Task: estimate the HSE06 hybrid DFT result for hexagonal AgCs6SbTe (P-6).
Answer: calculated least direct gap 1.01 eV

Q: What does HSE06 hybrid DFT give for rhombohedral La5K3As6 (R3)?
A: The calculated least direct gap is 1.00 eV.